Calculated properties

vdW-DF2 gives a (010)-oriented surface of CdRb2SbH (P2_1/m, no. 11) (9.4 Å slab) (remark: doubtful: it includes the strain energy of another functional's geometry) a surface energy of 0.3 J/m^2.
PBEsol gives a (110)-oriented surface of Ni2Co3Si5 (P4/mmm, no. 123) (5.9 Å slab) a work function of 4.9 eV.
PBEsol predicts that Hg_{Ga} (site 1 of 3) in AlGa5N6 (Pmm2, no. 25) (substitution level 1/20) has a ΔE_sub of 5.0 eV.
r2SCAN gives P_{Te} in a sheet of ScTeI (substitution level 1/12) an a of 4.046 Å, a unit-cell parameter b of 5.797 Å, a distance between the outermost atomic planes of 6.526 Å, a mean dopant–neighbour distance over the 4 closest atoms of 2.598 Å and a relative change in area per atom of -2.239 %.
OFR2 predicts that As_{Ge} (site 1 of 2) in AuY8Ge5 (I-4, no. 82) (substitution level 1/10) has an electronic density of states near the Fermi level (within about 0.4 eV) of 0.546 states/eV per atom.
r2SCAN+SOC gives Ni_{Pt} in FeSi-type AlPt (substitution level 1/32) (remark: doubtful) an electronic density of states near the Fermi level (within about 0.4 eV) of 0.191 states/eV per atom.
PBEsol+DMFT predicts that fluorite-type nickel disilicide has a maximum dynamically screened moment of a d shell in the paramagnetic state of 0.000 μB and a largest instantaneous d-electron local moment of 0.974 μB.
rMS-RPBEl gives rhombohedral BiBa2SbO6 a mixing enthalpy with respect to R-3 BaBiO3 and R-3 BaSbO3 of -119.7 meV/atom.
HSE06 predicts that a (11-20)-oriented surface of CuAuV4C2 (P-6m2, no. 187) (5.8 Å slab) has a theoretical band gap E_g of 0.0 eV.
HSE06 gives ordered CoSi0.75Ge0.25 (Cm, no. 8) (remark: doubtful: it includes the strain energy of another functional's geometry) a mixing enthalpy with respect to C2/m CoGe and C2/m CoSi of 9.344 meV/atom.
HSE06 predicts that neutral C_{i} in CoZrHfSi2 (C2/m, no. 12) (supercell size: 30 atoms) has an electronic density of states near the Fermi level (within about 0.4 eV) of 0.362 states/eV per atom.
PBEsol predicts that a (100)-oriented surface of Mo4Sc3 (I4/mmm, no. 139) (7.9 Å slab) has a theoretical band gap E_g of 0.0 eV.